First-principles data

When a ZrSiS contact to WSSe monolayer (S side down) is calculated with r2SCAN+rVV10 with HSE06 band edges (remark: this method failed a lab check: a barrier's change between two contacts, against spectra), the electron barrier is 0.882 eV and the hole barrier is 1.048 eV.
When orthorhombic Ag3PS4(100) covered by cubic Rb2PtCl6(110) is calculated with r2SCAN+rVV10 with HSE06 band edges, the valence offset (film less substrate) is -2.11 eV and the conduction offset (film less substrate) is -1.39 eV.
When I4/mmm Tb2O2Te(103) on P-3m1 CaCd2P2(10-11) is calculated with r2SCAN+rVV10, the work of separation is 1.16 J/m², the shortest distance across is 2.27 Å and the interface dipole is 0.07 eV.
We ran r2SCAN on a Ti5Ge3 contact on AlGaN2(10-10) and found that its interface energy is 0.87 J/m².
When monoclinic As2Te3(100)/hexagonal Nd2O3(0001) is calculated with r2SCAN+rVV10, the work of separation is 0.25 J/m², the shortest distance across is 3.25 Å and the interface dipole is -0.05 eV.
We ran r2SCAN+rVV10 on hexagonal AlN(10-10)/cubic TiC(100) (remark: an idealized interface; this method failed its lab check) and found that its inverse interface capacitance with frozen ions is -0.2 m²/F and its added equivalent oxide thickness with frozen ions is -0.1 Å.
We ran r2SCAN+rVV10 on P63/mmc Zr2InN(0001) on Imma Zn2SnO4(010) [spinel (110)] (remark: this method failed a lab check: work of separation) and found that its work of separation is 4.99 J/m².
When cubic BP(110) covered by SiC(110) (F-43m) is calculated with r2SCAN+rVV10 with dielectric-dependent hybrid r2SCAN band edges (remark: this method missed its lab check), the conduction offset (film less substrate) is -1.19 eV.
We ran r2SCAN on a Mo3Si contact on Si(001), with interfacial Sb and found that its interface energy is 1.45 J/m².
When hexagonal BeO(0001)A/hexagonal WS2(0001) is calculated with r2SCAN+rVV10, the work of separation is 0.37 J/m², the shortest distance across is 2.94 Å and the interface dipole is 0.08 eV.
When hexagonal TiB2(0001)/t-HfO2(001) is calculated with r2SCAN+rVV10 (remark: this method failed a lab check: work of separation), the work of separation is 3.30 J/m².
We ran r2SCAN on a NbPtSi contact on GaP(001) and found that its interface energy is 1.00 J/m².
When rhombohedral Al4C3(0001)/monoclinic Bi2O3(010) is calculated with r2SCAN+rVV10, the work of separation is 0.73 J/m², the shortest distance across is 1.85 Å and the interface dipole is 0.53 eV.
We ran r2SCAN+rVV10 with dielectric-dependent hybrid r2SCAN band edges on cubic AlSb(110) covered by cubic ZnTe(110) (remark: this method missed its lab check) and found that its conduction offset (film less substrate) is 0.15 eV.
We ran r2SCAN+rVV10 with HSE06 band edges on polar orthorhombic ZrO2(110) covered by tetragonal ZnGeP2(110) and found that its valence offset (film less substrate) is 3.33 eV and its conduction offset (film less substrate) is -0.31 eV.
When a largely disordered Ca3Cr/a-ZrO2 stack, interfacial oxygen 7 nm⁻² is calculated with r2SCAN (remark: a learned potential made the glass; this method failed its lab check), the effective work function is 3.326 eV.